At the DD-PBE0 on HSE06 geometries level, a hafnium vacancy defect (Vac_Hf) in baddeleyite-type hafnia (charge -3, spin 1/2, about C1 symmetry, nucleus: O with 2 Hf at 2.05 to 2.09 Å and 1 O at 2.20 Å, with the most spin) (remark: this charge is never the stable one) shows an isotropic part of the ¹⁷O hyperfine tensor of -43.2 MHz, a ¹⁷O anisotropic hfi parameter (A∥ − a)/2 of -120 MHz, a ¹⁷O CQ of -12.8 MHz and a Voronoi spin population of the atom of 0.777 electrons.
According to DD-PBE0 on HSE06 geometries, Hf on Si's site next to interstitial H in alpha-quartz SiO2 [P3221] (charge 0, spin 1/2, about C1 symmetry, nucleus: O with 2 Si at 1.61 to 1.62 Å, 2.33 Å from the atom with the most spin, mean of 2 alike) (remark: this charge is never the stable one) has an isotropic part of the ¹⁷O hyperfine tensor of -17.8 MHz, a ¹⁷O anisotropic hfi parameter (A∥ − a)/2 of -4.72 MHz, a ¹⁷O CQ of -5.42 MHz and a Voronoi spin population of the atom of 0.024 electrons.